DFT results

compound & system & method & remark & net spin on all the Al atoms [electrons] & net spin on all the O atoms [electrons] & net spin on all the Ta atoms [electrons] \\
\hline
corundum (Al₂O₃) & Ta in an interstitial position (Taᵢ), q = -1, S = 1, approximate C1 symmetry & DD-PBE0 on HSE06 geometries & this charge is never the stable one; the ground state is unsure & 0.27 & 0.49 & 1.24 \\